DFT results

Ba2Ag2Te3 (space group C2/m, no. 12); r2SCAN+rVV10; effective hole mass parallel to b 0.23 m0; c-axis hole mass mh,c 1.1 m0; mh* (⊥ bc plane) 2.4 m0
Sc3CSb (space group Pm-3m, no. 221); DFT (r2SCAN); distance between the nearest scandium and carbon atoms 2.26 Å; distance between the nearest scandium and antimony atoms 3.19 Å